DFT-LDA gives AuSbAsCl (P3m1, trigonal) (remark: doubtful: it includes the strain energy of another functional's geometry) a formation energy from the elements of 0.0 eV/atom.

SevenNet-l3i5 (machine-learned potential) predicts that In4Ga4S3Se5 (P3m1, trigonal) (remark: doubtful: it includes the strain energy of another functional's geometry) has a formation energy from the elements of -0.5 eV/atom.

DFT (PBEsol) predicts that GeSi11 (Pmm2, orthorhombic) has a formation energy from the elements of 0.0 eV/atom.

DFT-LDA predicts that InBN2 (Aem2, orthorhombic) (remark: doubtful: it includes the strain energy of another functional's geometry) has a formation energy from the elements of -0.5 eV/atom.

PW91 predicts that LiCaSn2 (F-43m, cubic) has a formation energy from the elements of -0.3 eV/atom.

MACE-MPA-0 (machine-learned potential) gives ScInN2 (P3m1, trigonal) a formation energy from the elements of -0.8 eV/atom.

DFT (PBEsol) predicts that HfZrS4 (Pc) has a formation energy from the elements of -1.6 eV/atom.

SevenNet-0 (machine-learned potential) gives KLiBi2O6 (R3m, rhombohedral) a formation energy from the elements of -1.0 eV/atom.

PET-OMAD-S (machine-learned potential) predicts that ScB5P6 (Amm2, orthorhombic) (remark: doubtful: it includes the strain energy of another functional's geometry) has a formation energy from the elements of 0.2 eV/atom.

PET-MAD-S 1.6 (machine-learned potential) predicts that Cd5Pb3Te8 (Cm, monoclinic) has a formation energy from the elements of -0.5 eV/atom.

DFT (PBE) predicts that MgHf2O5 (Cmcm, orthorhombic) (remark: doubtful: it includes the strain energy of another functional's geometry) has a formation energy from the elements of -3.3 eV/atom.

PBE+D3(BJ) predicts that In2TeSe (R3m) has a formation energy from the elements of -0.4 eV/atom.

PET-OMAD-S (machine-learned potential) gives CdBe2Ge2 (P4/nmm, tetragonal) a formation energy from the elements of 0.2 eV/atom.

DFT (PBE) gives SbB2N3 (Cmc21, orthorhombic) (remark: doubtful: it includes the strain energy of another functional's geometry) a formation energy from the elements of -0.5 eV/atom.

DFT (PBE) predicts that VTaC2 (P2/m) has a formation energy from the elements of -0.5 eV/atom.

DFT (PBE) gives LiSrLaSn3O9 (P3m1, trigonal) a formation energy from the elements of -2.1 eV/atom.